* NbSi2 (P6222), dissolved Co, rich limits set by the pure elements or spontaneous vacancies, ignoring other compounds: RPBE on r²SCAN geometries (remark: the same calculation in r2SCAN missed its lab check; this route is in doubt) equilibrium activation energy Q for diffusion via Nb vacancies in the Nb-rich limit, measured from its lowest-energy site 9.28 eV, equilibrium Ea for Nb-vacancy-assisted diffusion from the ground-state site, Si-rich 6.21 eV